Simulation summary

Q: What does r²SCAN give for the 11 O atoms (those within 4 Å of the defect) at an O vacancy (charge +2; the missing O was bonded to 2 In and 2 Zn; nearest metals Zn at 2.0 Å, In at 2.2 Å, In at 2.5 Å, Zn at 2.6 Å and Ga at 3.1 Å) in amorphous form of InGaZnO<sub>4</sub> (remark: not checked against measurements; a learned potential made the glass; includes a lasting rearrangement of the glass; without the cell's charged background, about 0.2 eV higher per unit of positive charge)?
A: The mean initial-state ΔE<sub>B</sub>(O 1s) relative to the same atoms with no defect is 0.27 eV.